We ran PBE on GeSiO4 (#51) and found that its E_f is -2.14 eV per atom. When hexagonal InN is calculated with PBEsol, the E_f is -0.15 eV per atom. Measurements on it find a formation enthalpy of -4.8 kcal/mol (298 K). We ran PET-OMat-S (machine-learned potential) on ReP2 (#194) and found that its E_f is 0.22 eV per atom. When In3Al3NSb5 (#6) is calculated with PBEsol, the E_f is -0.02 eV per atom. We ran PBE on Ir2PdNiSi4 (#6) and found that its E_f is -0.61 eV per atom. We ran MACE-MPA-0 (machine-learned potential) on ScAlGa2O6 (#8) and found that its E_f is -2.64 eV per atom. We ran PBEsol on CaHfNi10 (#191) and found that its E_f is -0.19 eV per atom. When HfNbO4 (#115) is calculated with PBE (remark: doubtful: it includes the strain energy of another functional's geometry), the E_f is -2.83 eV per atom. When LaBiIn2O6 (R32) is calculated with PBEsol, the E_f is -1.92 eV per atom. We ran r²SCAN on a sheet of Mo2S2SeTe (remark: doubtful: it includes the strain energy of another functional's geometry) and found that its E_f is -0.72 eV per atom. When IrCu3Al8 (#5) is calculated with PBEsol (remark: doubtful: it includes the strain energy of another functional's geometry), the E_f is -0.30 eV per atom. We ran r²SCAN on La2Mn3Ir3Ge4 (#10) (remark: doubtful: it includes the strain energy of another functional's geometry) and found that its E_f is -0.55 eV per atom.